crystal & space group & method & result \\
\hline
Cu4SnTe4 & P2/m & r2SCAN+rVV10 & density 6.64 g/cm³; energy above competing phases 36 meV/atom; cohesive energy 3.43 eV/atom; states at Fermi level 0.31 per eV per atom \\
AuSe3V & P2_1/m & r2SCAN+rVV10 & density 7.02 g/cm³; energy above competing phases 33 meV/atom; cohesive energy 3.89 eV/atom; states at Fermi level 0.17 per eV per atom \\
Cr2LaN6Th2 & I4/mmm & DFT (PBEsol) & density 9.37 g/cm³; energy above competing phases 10 meV/atom; states at Fermi level 0.39 per eV per atom \\
PSbV & Pmm2 & r2SCAN+rVV10 & density 6.04 g/cm³; energy above competing phases 48 meV/atom; cohesive energy 4.33 eV/atom; states at Fermi level 0.29 per eV per atom \\